r2SCAN+rVV10 gives a wurtzite-phase Al0.86Sc0.14N(0001) film with top and bottom WSi2(110) electrodes shorted together (8 cation planes thick, ordered alloy with zigzag chains of the rarer cation, tetragonal WSi2 strained to fit the film, abrupt single-domain model, at the interface that the polarization points toward) (remark: not checked against measurements; the electrode is strained by up to 7.7%; an electrode reconstructed) a d(outermost film cations–first electrode plane) of 2.52 Å, an electrode rumpling (first atomic layer) of 0.33 Å, an area-normalized Bader charge of the adjacent half-electrode of -4.48 e/nm², a mean Bader charge q_Bader of the film's outermost N of -2.31 e and a maximum protrusion of film nitrogen beyond the film's outermost cations of -0.50 Å.